Crystal	Symmetry	System	Functional	Remark	Result	lab value
rhombohedral BaTiO3	R3m	-1.5% uniaxial strain along [0001]	DFT (LDA)	-	hole conductivity effective mass (directional harmonic mean) 1.151 m_e; E(ε) − E(0) 2.678 meV/atom; axial stress under uniaxial loading (tensile positive) -4.409 GPa	-
Mo	Im-3m	+0.75% shear strain between [110] and [001]	DFT-r2SCAN	-	bulk resistivity at room temperature 5.4 micro-ohm cm	unstrained Mo (Im-3m): resistivity = 5.2 μΩ cm (bulk)
fcc Pb	-	pressurized to 4 GPa	AM05	-	near-Fermi-level density of states (DOS, window half-width ≈ 0.2 eV) 0.459 states/eV per atom; average electron speed at the Fermi level 15.41 10⁵ m/s	-
cubic LaH3	-	-	SCAN	doubtful: the gap is so narrow that the bands may be crossed or inverted	calculated lowest direct bandgap 0.295 eV	optical gap = 1.87 eV